Calculated properties

3.0×10²¹ cm⁻³ P-doped SiC (polytype 4H, P63mc, Si-site dopant fraction 6.25%) (periodic array of neutral dopants, site beside 4 C (quasi-cubic), at the undoped r2SCAN lattice, site symmetry 3m, no spin-orbit coupling) was studied in TASK on r2SCAN geometries (remark: not checked against measurements; another form is close in energy, and other methods may prefer it), where its doping-induced energy shift of the bottom level of the split CB edge manifold equals -0.291 eV, its unfolding weight of the lowest-energy CBM sublevel equals 30 %, its shift of the second-lowest split CBM level upon doping equals -0.183 eV, its spectral weight of the second-lowest CBM-derived level equals 51 %, its doping-induced shift of the third-lowest sublevel of the split conduction band edge equals 0.123 eV and its spectral weight of the third-lowest level into which the conduction band edge splits equals 15 %.
Within TASK on r2SCAN geometries, 4H-SiC (P63mc) with B on 6.25% of the Si sites (3.0×10²¹ cm⁻³) (periodic array of neutral dopants, site beside 4 C (hexagonal), at the undoped r2SCAN lattice, site symmetry 3m, no spin-orbit coupling) (remark: not checked against measurements; another form is close in energy, and other methods may prefer it) is found to have a doping-induced energy shift of the bottom level of the split CB edge manifold of 0.164 eV, an unfolding weight of the lowest-energy CBM sublevel of 77 %, a shift of the second-lowest split CBM level upon doping of 0.523 eV and a spectral weight of the second-lowest CBM-derived level of 16 %.
4H-SiC (P63mc) with Sn on 6.25% of the C sites (3.0×10²¹ cm⁻³) (periodic array of neutral dopants, site beside 4 Si (hexagonal), at the undoped r2SCAN lattice, site symmetry 3m, no spin-orbit coupling) was studied in DFT-r2SCAN (remark: not checked against measurements; another form is close in energy, and other methods may prefer it; the doped cell is a semimetal; the conduction band edge is ill-defined), where its doping-induced energy shift of the bottom level of the split CB edge manifold equals -2.753 eV, its unfolding weight of the lowest-energy CBM sublevel equals 9 %, its shift of the second-lowest split CBM level upon doping equals -0.182 eV, its spectral weight of the second-lowest CBM-derived level equals 15 %, its doping-induced shift of the third-lowest sublevel of the split conduction band edge equals -0.095 eV and its spectral weight of the third-lowest level into which the conduction band edge splits equals 29 %.
Fd-3m Si_(1−x)N_x with x = 1.56% (7.7×10²⁰ substitutional N atoms per cm³) (periodic array of neutral dopants, at the undoped r2SCAN lattice, site symmetry 3m, no spin-orbit coupling) was studied in HSE06 on r2SCAN geometries (remark: not checked against measurements; another form is close in energy, and other methods may prefer it), where its doping-induced shift ΔE of the lowest sublevel of the split CB edge for minority-spin electrons equals -0.118 eV, its spectral weight w of the lowest-lying sublevel of the minority-spin conduction-band edge equals 53 %, its doping-induced shift of the second-lowest level of the split conduction band edge (minority spin) equals 0.139 eV, its spectral weight of the second-lowest CBM-derived level (minority spin) equals 21 %, its shift on doping of the third-lowest level into which the conduction band edge splits (minority spin) equals 0.338 eV and its spectral weight of the third-lowest level into which the conduction band edge splits (minority spin) equals 22 %.